{"compound": "elementary step *CNH2 → *CNH + *H on the Ni/Si-terminated (010) facet of NiSi in the cell setting with b < a < c", "method": "optB88-vdW//rev-vdW-DF2", "remark": "the same calculation in rev-vdW-DF2 missed its lab check", "energy barrier for the surface reaction from the adsorbed initial state [eV]": 1.11}
{"compound": "a free-standing (110) film of 5 cation layers cut from α-PbO2-type (Pbcn) TiO2", "system": "indexed on a 4.5 × 5.5 × 4.9 Å cell, bare", "method": "r2SCAN on r2SCAN+rVV10 geometries", "remark": "not checked against measurements", "surface energy (mean of both faces) [J/m²]": 1.18, "absolute vacuum-level difference between the two surfaces [eV]": 0.02}
{"compound": "N(CH3)2(a) + CH3OH(a) → HN(CH3)2(a) + CH3O(a) on a W(110) surface", "method": "rev-vdW-DF2", "remark": "not checked against measurements", "reaction energy relative to isolated adsorbed species, without coadsorbate interactions [eV]": -0.74}
{"compound": "gaseous La(iPrCp)⁻", "system": "anion of: (isopropylcyclopentadienyl)lanthanum", "method": "ωB97M-V//ωB97X-D3(BJ)", "spin multiplicity of the lowest electronic state": 2}
{"compound": "splitting of surface-bound AlO into adsorbed aluminum and oxygen atoms on Mo(321)", "method": "rev-vdW-DF2", "Al-O separation at the saddle point for the dissociating bond [angstrom]": 2.44, "absolute value of the transition-state imaginary frequency, frozen slab [cm^-1]": 21, "Q_ads^TS (Bader, net) [e]": -0.56, "zero-point energy contribution to the forward activation barrier [eV]": -0.02}
{"compound": "SiC", "space_group": "P6_3mc", "system": "As dopant on the Si sublattice at the C core of the 90° Shockley partial on the basal plane, 4H polytype, Burgers vector 1/3⟨1-100⟩, line along ⟨11-20⟩, glide plane (0001), core structure: glide set, with the double-period reconstruction, one defect per 12.3 Å of line", "method": "HSE06 on r2SCAN geometries", "remark": "not checked against measurements", "lowest-formation-energy charge state in the dislocation core, EF at midgap [e]": 1, "ground-state charge of the defect in bulk material away from the dislocation, EF at the middle of the band gap [e]": 1, "core-site defect level (+1/-1) above bulk Ev [eV]": 2.38}
{"compound": "atomic fluorine adsorbed on rhodium (111) with silicon preadsorbed at 15.9 atoms/nm²", "system": "1.01 nm² surface supercell", "method": "RPBE//rev-vdW-DF2", "remark": "the same calculation in rev-vdW-DF2 missed its lab check on clean surfaces", "chemisorption or physisorption energy (negative if bound) [eV]": -4.21, "adsorption energy penalty vs. the clean surface (positive = weaker binding) [eV]": -0.99}
{"compound": "product complex of the gas-phase silylation Cu(iPr-amd) + Si2H6 → Cu(SiH3) + SiH3N(C(CH3)(NCH(CH3)2))(CH(CH3)2)", "system": "singlet; iPr-amd: N,N'-diisopropylacetamidinate", "method": "PW6B95-D3(BJ)//ωB97X-D3(BJ)", "remark": "not checked against measurements", "enthalpy change from the free reactants at 298 K [kJ mol⁻¹]": -169.2}
{"compound": "amorphous HfO2 with 6.7 OH per nm²", "system": "reaction O-H* + HfCp(NMe2)3 → O-Hf(C5H5)(NMe2)2* + HNMe2 (HfCp(NMe2)3 = (cyclopentadienyl)tris(dimethylamido)hafnium) at a full inhibitor layer of methanesulfonic acid (bound by MeSO3H + OH* → CH3SO3* + H2O; 4.2 per nm²), less one molecule per cell,, 1.19 nm² cell", "method": "r2SCAN+rVV10", "remark": "a spectator ligand has slipped on or left its metal; an unconfirmed saddle; one patch of a glass that a learned potential made; the reference layer relaxed to a lower form", "qB(reacting H, TS) from Bader charge analysis [e]": 0.46, "qB(reacting Hf, TS) from Bader charge analysis [e]": 2.50, "qB(reacting N, TS) from Bader charge analysis [e]": -1.16}
{"compound": "interstitial H in amorphous In-Ga-Zn-O with an In:Ga:Zn atomic ratio of 2:3:1", "system": "simulation cell of 174 atoms, sample ID 3", "method": "r2SCAN + transition-state theory", "remark": "a learned potential made the glass; the activation energy is too high, to judge by measurements", "log10 of the defect diffusion coefficient in cm²/s for charge state +1 at 100 °C": -16.2, "log10 of the defect diffusion coefficient in cm²/s for charge state +1 at 200 °C": -13.3, "log10 of the defect diffusion coefficient in cm²/s for charge state +1 at 300 °C": -11.3, "log10 of the defect diffusion coefficient in cm²/s for charge state +1 at 400 °C": -10.0}
{"compound": "F adsorbed on clean diamond C(100)-2×1 with unbuckled dimers, 19.8 atoms/nm²", "system": "reaction HF(g) → F(surface) + 1/2 H2(g), surface unit cell of 1.01 nm²", "method": "r2SCAN+rVV10", "remark": "this method missed its lab check on metals; a rebuilt layer, which a real surface needn't reach; r2SCAN+rVV10's magnetism here may be an artefact; this coverage is unstable against its neighbours, or a lower structure was missed", "integral reaction energy at this coverage, averaged from zero coverage [eV]": -0.37}
{"compound": "TaP", "space_group": "I4_1md", "system": "unsupported 2.28-nm-thick nanosheet with (001) faces, made, asymmetric slab of 16 atomic layers, Ta-terminated top surface, 300 K, transport along the higher-conductivity in-plane <100> direction", "method": "r2SCAN", "remark": "not checked against measurements; magnetic here, unlike the bulk, perhaps spuriously; functionals differ widely on its moments", "G_ball/W [G₀/nm]": 8.01, "Sharvin conductance per unit area [×10¹⁵ S/m²]": 0.272, "ballistic conductance per unit area normalised by its bulk value": 5.33, "σ/σ_bulk in the constant relaxation time approximation with τ = τ_bulk": 4.11, "relative contribution of the majority spin channel to the total ballistic conductance [%]": 50}